| formula | symmetry | system | method | M_tot per cell [μ_B] | highest spin magnetic moment among all atomic sites [μ_B] |
|---|---|---|---|---|---|
| BaV3O8 | P21/m | Cl(O) (site 6 of 6), 3.12% Cl-doped | DFT-PBEsol | 5 | 0.704 |